First-principles data

- AlAuTa₂ (P4/mmm, #123): BEEF-vdW electronic density of states near the Fermi level (within about 0.2 eV) 0.547 states/eV per atom, average vF 3.984 10⁵ m/s, G_VRH 71.93 GPa, polycrystalline Young's modulus (Hill) 189.4 GPa, elastic stiffness coefficient c11 320.8 GPa, elastic stiffness coefficient c12 77.35 GPa
- rhombohedral potassium metaniobate, Ca_Nb defect, substituted fraction x = 1/7: DD-RSH-CAM (remark: doubtful) calculated largest gap near EF 3.406 eV